DFT results

formula & symmetry & functional & formation energy [eV per atom] & experiment \\
\hline
CsIrPtSi2 & I-4m2 & DFT (r2SCAN) & -0.56 & - \\
NiPd3Ge3As & Pm & DFT (r2SCAN) & -0.34 & - \\
Au3Sc2GaO6 & C2/m & DFT (r2SCAN) & -2.04 & - \\
Li2BiCu4O8 & P2/c & DFT (r2SCAN) & -1.02 & - \\
full-Heusler Fe2NbAl & Fm-3m & DFT (r2SCAN) & -0.22 & - \\
HfSb5Se12 & P-1 & r²SCAN+rVV10 & -0.38 & - \\
Mg3Be12Al2N12 & P-31m & DFT (r2SCAN) & -1.20 & - \\
V2W3O14 & Cm & r²SCAN+D4 & -2.35 & - \\
BaPdSe2 & Cmcm & DFT (r2SCAN) & -1.36 & - \\
LiCaZnSiC6 & P3m1 & DFT (r2SCAN) & -0.16 & - \\
Cu2HgSnTe2Se2 & C2 & r²SCAN+rVV10 & -0.23 & - \\
HoNi6Pt24Pb & Pm-3m & DFT (r2SCAN) & -0.19 & - \\
LiMn3Nb8O16 & P2 & DFT (r2SCAN) & -2.48 & - \\
gadolinium dioxycarbonate & Pbcn & DFT (r2SCAN) & -2.96 & - \\
YHf2Zr10C8O8 & C2/m & DFT (r2SCAN) & -2.10 & - \\
HfSnSe4 & P2/m & r²SCAN+rVV10 & -0.94 & - \\
copper(I) aluminate & I-4m2 & DFT (r2SCAN) & -2.13 & - \\
MgBe2Te3 & Cmc21 & hybrid DFT (HSE06) & -0.65 & - \\
MnCo3Si6 & Immm & DFT (r2SCAN) & -0.36 & - \\
HfNb2Te9 & P21/m & optB86b-vdW & -0.43 & - \\
PtCu2Be8Zn & P-4m2 & DFT (r2SCAN) & -0.27 & - \\
WPt3 & P-6m2 & DFT (r2SCAN) & -0.16 & - \\
CaCu7O12 & Im-3 & DFT (r2SCAN) & -0.86 & - \\
SrAlGeH & P3m1 & DFT (r2SCAN) & -0.61 & - \\
Hf2ZrPbB5 & Cmmm & DFT (r2SCAN) & -0.88 & - \\
bismuth copper oxysulfide & P4/nmm & r²SCAN+D4 & -0.80 & - \\
Sc6HfNb5O24 & P-1 & DFT (r2SCAN) & -3.35 & - \\
pyrite-type nickel diphosphide & - & DFT (LDA) & -0.53 & NiP2 (C2/c): formation enthalpy = -129.3 kJ/mol, or -0.4467 eV/atom (298 K, relative to white phosphorus) \\
MgHgTe2 & R3m & r²SCAN+rVV10 & -0.58 & - \\
Pd2PTe3 & P-3m1 & DFT (r2SCAN) & -0.19 & - \\
Li2H3IO6 & P21/m & r²SCAN+rVV10 & -1.16 & - \\
La15AgCu16O48 & R32 & r²SCAN+U & -2.12 & - \\